Simulation summary

Within r2SCAN+rVV10, NbMoTe4 (space group P-6m2) is found to have a ρ of 7.19 g/cm3, a decomposition energy (negative if stable) of 19 meV/atom, a cohesive energy of the solid of 4.17 eV atom⁻¹ and a density of states at the Fermi level of 0.13 per eV per atom.
Within r2SCAN+rVV10, thulium borate (space group Ama2, #40) is found to have a ρ of 6.76 g/cm3 and a decomposition energy (negative if stable) of 94 meV/atom.
BaTeS3 (space group Pnma, #62) was studied in r2SCAN+rVV10, where its ρ equals 4.25 g/cm3, its decomposition energy (negative if stable) equals -32 meV/atom and its cohesive energy of the solid equals 3.86 eV atom⁻¹.
Within DFT (r2SCAN), beta-B2O3 (space group Cmc21) is found to have a ρ of 3.10 g/cm3, a decomposition energy (negative if stable) of 11 meV/atom and a cohesive energy of the solid of 6.71 eV atom⁻¹. In experiments on it, the density is 3.11 g/cm³ (B2O3-II). In experiments on B2O3 (phase not stated), the cohesive energy is 6.467 eV per atom (heats of formation).